DFT results

According to r²SCAN ΔSCF on r²SCAN+rVV10 geometries, a surface Ga atom (bonded to 4 O, and to C of the adsorbate; 1.6 Å below the adsorbate-free surface's top heavy atom) beside intact adsorbed (3-dimethylaminopropyl)dimethylindium on bare amorphous InGaZnO4 (coverage 0.86 per nm²) (remark: its lab check passed, but had no case like this; one small patch, and a learned potential made the glass; partly dissociated, with a bond stretched by over 18%; at best metastable, as a reacted form is lower) has a Ga 2p3/2 relative binding energy (substrate line set to zero) of -0.49 eV, an initial-state contribution to the substrate-referenced gallium 2p3/2 binding-energy shift of -0.47 eV and a core-hole screening contribution to the Ga 2p3/2 BE shift relative to the substrate signal of -0.02 eV.